First-principles data

compound	space group	case	functional	remark	surface energy σ [J/m^2]
lithium uranium nitride Li₂UN₂	P3̄m1, no. 164	(112̄0) facet, 3.4 Å slab	r²SCAN	-	0.97
scheelite scandium vanadate	-	(101) facet, 8.8 Å slab	HSE	-	0.76
Mg₅Y intermetallic	R32, no. 155	(101̄0) facet, 4.8 Å slab	MEAM (force field)	-	0.83
Y₅PdIn₄ intermetallic	P4/mmm, no. 123	(101) facet, 13.8 Å slab	r²SCAN	-	1.23
Pd₂NiAu intermetallic	R3̄m, no. 166	(101̄0) facet, 6.4 Å slab	DFT-LDA	doubtful: it includes the strain energy of another functional's geometry	2.05
uranium copper silicide UCu₂Si₂	I4/mmm, no. 139	(100) facet, 3.9 Å slab	DFT-LDA	doubtful: it includes the strain energy of another functional's geometry	2.13
Sc₂RuNi intermetallic	Fm3̄m, no. 225	(110) facet, 6.7 Å slab	r2SCAN+rVV10	-	2.11
zinc(II) oxide	Pnma, no. 62	(001) facet, 5.2 Å slab	HSE	-	0.42
Pd₂AuAg₂In₂ intermetallic	C2/m, no. 12	(100) facet, 4.6 Å slab	MACE-MPA-0 (machine-learned potential)	-	0.78
W₂Mo intermetallic	I4/mmm, no. 139	(100) facet, 11.0 Å slab	r²SCAN	-	4.10
SrBi2O6	P-31m	(11-20) surface, 11.2 Å film	PET-MAD-S 1.6+D3(BJ) (machine-learned potential)	-	1.23
RhS₂Te	R3̄m, no. 166	(112̄0) facet, 8.8 Å slab	GGA-PBEsol	-	0.71
avogadrite (potassium fluoroborate)	-	(100) facet, 8.6 Å slab	r²SCAN	-	0.26
B₂Ba₂CdO₆	C2/m, no. 12	(100) facet, 4.2 Å slab	r²SCAN	-	0.86
Co2Ga2Sn	P-3m1	(0001) surface, 9.7 Å film	r2SCAN+rVV10	-	1.81
cubic cadmium selenide	F4̄3m, no. 216	(110) facet, 8.6 Å slab	DFT-LDA	-	0.42